Calculated properties

PdSeO3 [C2/m], F on O's site, site 8j at 0.22 0.31 0.71 | DFT-HSE06 | (0/+1) thermodynamic transition level above the valence band edge 1.34 eV | (0/+1) thermodynamic transition level below the conduction band edge 0.85 eV
Ag₂CdO₄ [I4₁/a, #88], Oᵢ center | r²SCAN with HSE06 band edges | (0/+1) thermodynamic transition level above the valence band edge 0.89 eV | (0/+1) thermodynamic transition level below the conduction band edge 1.26 eV
SrMgSi [Pnma, #62], V_Mg center | r²SCAN with HSE06 band edges | (−1/0) thermodynamic transition level above the valence band edge 0.01 eV | (−1/0) thermodynamic transition level below the conduction band edge 0.35 eV | (−2/−1) thermodynamic transition level above the valence band edge 0.03 eV | (−2/−1) thermodynamic transition level below the conduction band edge 0.32 eV
SrCa₈As₆ [R3̄, #148], C_As center | DFT-HSE06 | (0/+1) thermodynamic transition level above the valence band edge 0.31 eV | (0/+1) thermodynamic transition level below the conduction band edge 1.74 eV | (−1/0) thermodynamic transition level above the valence band edge 1.01 eV | (−1/0) thermodynamic transition level below the conduction band edge 1.03 eV
alpha-Al2O3 [R-3c], Zr on Al's site next to Zr on Al's site | DFT-r2SCAN | (+1/+2) thermodynamic transition level above the valence band edge 4.08 eV | (0/+1) thermodynamic transition level above the valence band edge 4.79 eV | (−1/0) thermodynamic transition level above the valence band edge 5.79 eV | (−2/−1) thermodynamic transition level above the valence band edge 6.96 eV
4H-SiC [P63mc], C vacancy | DFT-r2SCAN | (+1/+2) thermodynamic transition level above the valence band edge 1.21 eV | (0/+1) thermodynamic transition level above the valence band edge 1.45 eV | (−1/0) thermodynamic transition level above the valence band edge 2.23 eV | (−2/−1) thermodynamic transition level above the valence band edge 2.35 eV
DyAl₃Cl₁₂ [P3₁12, #151], Mg_Al center, on the 3b site at (0.93, 0.07, 5/6) | DFT-HSE06 (remark: further charges may be stable; 4f levels left out) | (−1/0) thermodynamic transition level above the valence band edge 0.62 eV | (−1/0) thermodynamic transition level below the conduction band edge 5.08 eV
TiSn3O8 [Immm], interstitial Ti | r²SCAN with HSE06 band edges (remark: further charges may be stable) | (+3/+4) thermodynamic transition level above the valence band edge 2.31 eV | (+3/+4) thermodynamic transition level below the conduction band edge 1.45 eV | (+2/+3) thermodynamic transition level above the valence band edge 3.18 eV | (+2/+3) thermodynamic transition level below the conduction band edge 0.58 eV
orthorhombic antiperovskite Sr₃SiO, V_O center | DD-RSH-CAM (remark: further charges may be stable) | (0/+1) thermodynamic transition level above the valence band edge 0.42 eV | (0/+1) thermodynamic transition level below the conduction band edge 0.23 eV
magnesium carbodiimide [P6₃/mmc, #194], O_N center | DD-RSH-CAM | (0/+1) thermodynamic transition level above the valence band edge 4.14 eV | (0/+1) thermodynamic transition level below the conduction band edge 2.47 eV | (−1/0) thermodynamic transition level above the valence band edge 4.43 eV | (−1/0) thermodynamic transition level below the conduction band edge 2.18 eV
Bi₂MgO₅ [Pbca, #61], F_O center, 8c site (0.32, 0.17, 0.27) | r²SCAN with HSE06 band edges | (0/+1) thermodynamic transition level above the valence band edge 1.65 eV | (0/+1) thermodynamic transition level below the conduction band edge 0.02 eV
Ba3SiO5 [I4/mcm], C on O's site, site 16l at 0.13 0.63 0.34 | DFT-HSE06 | (−1/0) thermodynamic transition level above the valence band edge 2.35 eV | (−1/0) thermodynamic transition level below the conduction band edge 2.66 eV | (−2/−1) thermodynamic transition level above the valence band edge 3.14 eV | (−2/−1) thermodynamic transition level below the conduction band edge 1.87 eV
Ge(SO₃)₂ [P2₁/c, #14], As_Ge center | DFT-HSE06 | (−1/+1) thermodynamic transition level above the valence band edge 2.83 eV | (−1/+1) thermodynamic transition level below the conduction band edge 2.24 eV
hexagonal lanthanum sesquioxide, Mg_La center | DFT-HSE06 (remark: further charges may be stable) | (+1/+2) thermodynamic transition level above the valence band edge 0.53 eV | (+1/+2) thermodynamic transition level below the conduction band edge 4.74 eV | (−1/+1) thermodynamic transition level above the valence band edge 1.32 eV | (−1/+1) thermodynamic transition level below the conduction band edge 3.95 eV
HgCd2Te3 [Cmc21], Li on Cd's site | DFT-HSE06 | (−1/0) thermodynamic transition level above the valence band edge 0.04 eV | (−1/0) thermodynamic transition level below the conduction band edge 1.02 eV
α-Al₄SiC₄, V_C center, Wyck. 2b, frac. coords. 1/3 2/3 0.98 | DFT-HSE06 (remark: further charges may be stable) | (+1/+2) thermodynamic transition level above the valence band edge 1.44 eV | (+1/+2) thermodynamic transition level below the conduction band edge 0.50 eV | (0/+1) thermodynamic transition level above the valence band edge 1.58 eV | (0/+1) thermodynamic transition level below the conduction band edge 0.35 eV
2H-silver aluminium oxide, Cl_O center | r²SCAN with HSE06 band edges (remark: further charges may be stable) | (0/+1) thermodynamic transition level above the valence band edge 2.77 eV | (0/+1) thermodynamic transition level below the conduction band edge 0.07 eV
olivine-type Mg₂SiS₄, Al_Si center | r²SCAN with HSE06 band edges (remark: further charges may be stable) | (−1/0) thermodynamic transition level above the valence band edge 0.69 eV | (−1/0) thermodynamic transition level below the conduction band edge 3.34 eV
K₂CdO₂ [Pbcn, #60], V_O center | DFT-HSE06 (remark: further charges may be stable) | (+1/+2) thermodynamic transition level above the valence band edge 1.05 eV | (+1/+2) thermodynamic transition level below the conduction band edge 1.68 eV | (0/+1) thermodynamic transition level above the valence band edge 1.71 eV | (0/+1) thermodynamic transition level below the conduction band edge 1.02 eV
CdZnTe2 [I-42d], Li on Zn's site | r²SCAN+rVV10 with HSE06 band edges | (−1/0) thermodynamic transition level above the valence band edge 0.05 eV | (−1/0) thermodynamic transition level below the conduction band edge 1.83 eV
ordered Hf₀.₅Ti₀.₅O₂ [I4₁/a, #88], Hᵢ center | DFT-HSE06 | (0/+1) thermodynamic transition level above the valence band edge 3.77 eV | (0/+1) thermodynamic transition level below the conduction band edge 1.19 eV | (−1/0) thermodynamic transition level above the valence band edge 4.61 eV | (−1/0) thermodynamic transition level below the conduction band edge 0.35 eV
CuHg₂AlTe₄ [Pmn2₁, #31], V_Al center | r²SCAN+rVV10 with HSE06 band edges (remark: further charges may be stable) | (−1/+1) thermodynamic transition level above the valence band edge 0.14 eV | (−1/+1) thermodynamic transition level below the conduction band edge 0.87 eV | (−2/−1) thermodynamic transition level above the valence band edge 0.23 eV | (−2/−1) thermodynamic transition level below the conduction band edge 0.78 eV | (−3/−2) thermodynamic transition level above the valence band edge 0.46 eV | (−3/−2) thermodynamic transition level below the conduction band edge 0.56 eV
iodosyl sulfate [C2/c, #15], N_O center, 8f site at (0.22, 0.49, 0.14) | r²SCAN+rVV10 with HSE06 band edges | (0/+1) thermodynamic transition level above the valence band edge 0.70 eV | (0/+1) thermodynamic transition level below the conduction band edge 2.38 eV | (−1/0) thermodynamic transition level above the valence band edge 1.40 eV | (−1/0) thermodynamic transition level below the conduction band edge 1.68 eV
Sr₃SnAs₄ [Pnma, #62], Ge_As center, on the 8d position, fractional coordinates 0.13, 0.53, 0.96 | r²SCAN+rVV10 with HSE06 band edges | (0/+1) thermodynamic transition level above the valence band edge 0.05 eV | (0/+1) thermodynamic transition level below the conduction band edge 1.10 eV | (−1/0) thermodynamic transition level above the valence band edge 0.28 eV | (−1/0) thermodynamic transition level below the conduction band edge 0.86 eV
Ba₂SrO₃ [Immm, #71], Hᵢ center | DD-RSH-CAM | (−1/+1) thermodynamic transition level above the valence band edge 3.87 eV | (−1/+1) thermodynamic transition level below the conduction band edge 1.02 eV
antifluorite Na2S [Fm-3m], Ce on Na's site | r²SCAN with HSE06 band edges (remark: further charges may be stable) | (+1/+2) thermodynamic transition level above the valence band edge 2.50 eV | (+1/+2) thermodynamic transition level below the conduction band edge 1.03 eV
chalcopyrite Ga₀.₅Al₀.₅N, V_N center | r²SCAN with HSE06 band edges | (−1/0) thermodynamic transition level above the valence band edge 3.92 eV | (−1/0) thermodynamic transition level below the conduction band edge 0.31 eV
ordered ZnSe₀.₈S₀.₂ [R3m, #160], Seᵢ center | DFT-HSE06 | (0/+1) thermodynamic transition level above the valence band edge 0.10 eV | (0/+1) thermodynamic transition level below the conduction band edge 2.36 eV
LiNbO3-type zinc metagermanate [R3c, #161], Sm_Zn center | DFT-HSE06 (remark: 4f levels left out) | (0/+1) thermodynamic transition level above the valence band edge 3.67 eV | (0/+1) thermodynamic transition level below the conduction band edge 0.01 eV
KCu₄AsS₄ [P2₁, #4], Co_As center | r²SCAN with HSE06 band edges (remark: further charges may be stable) | (−1/0) thermodynamic transition level above the valence band edge 1.16 eV | (−1/0) thermodynamic transition level below the conduction band edge 1.09 eV | (−2/−1) thermodynamic transition level above the valence band edge 2.05 eV | (−2/−1) thermodynamic transition level below the conduction band edge 0.20 eV
YBiO₄ [P2/c, #13], Hᵢ center | DFT-HSE06 | (0/+1) thermodynamic transition level above the valence band edge 2.15 eV | (0/+1) thermodynamic transition level below the conduction band edge 0.01 eV
ordered Hf₀.₅Zr₀.₅O₂ [Cmmm, #65], Cr_Zr center | DFT-HSE06 | (−2/−1) thermodynamic transition level above the valence band edge 4.51 eV | (−2/−1) thermodynamic transition level below the conduction band edge 0.80 eV